Compound	Space group	Method	Result
hexagonal LiRhSn	P6_3/mmc, #194	DFT-r2SCAN	crystallographic density Dx 7.73 g/cc; energy relative to the most stable decomposition products 30 meV per atom; energy of cohesion 3.93 eV per atom; N(EF) 0.44 per eV per atom
monoclinic ScSiBi4	C2/m, #12	r2SCAN+rVV10	crystallographic density Dx 8.34 g/cc; energy relative to the most stable decomposition products 65 meV per atom; energy of cohesion 3.43 eV per atom; N(EF) 0.28 per eV per atom
tetragonal RhHfO2(BO3)	P-42_1m, #113	DFT-r2SCAN	crystallographic density Dx 6.45 g/cc; energy relative to the most stable decomposition products 164 meV per atom; energy of cohesion 6.38 eV per atom
monoclinic Li2Ti5Se8	C2/m, #12	DFT-r2SCAN	crystallographic density Dx 5.05 g/cc; energy of cohesion 4.50 eV per atom; N(EF) 0.158 per eV per atom
monoclinic TiMo4Ga2	Pm, #6	DFT-r2SCAN	crystallographic density Dx 8.95 g/cc; energy relative to the most stable decomposition products 5 meV per atom; energy of cohesion 4.97 eV per atom; N(EF) 0.39 per eV per atom
rhombohedral Al2RuVO6	R3, #146	r2SCAN+U	crystallographic density Dx 5.39 g/cc; energy relative to the most stable decomposition products 49 meV per atom; N(EF) 0.17 per eV per atom
orthorhombic CoSn2O6	P2_12_12, #18	r2SCAN+U+rVV10	crystallographic density Dx 6.52 g/cc; energy relative to the most stable decomposition products 69 meV per atom
monoclinic CaBiFeO4	Pc, #7	r2SCAN+U	crystallographic density Dx 6.13 g/cc; energy relative to the most stable decomposition products 62 meV per atom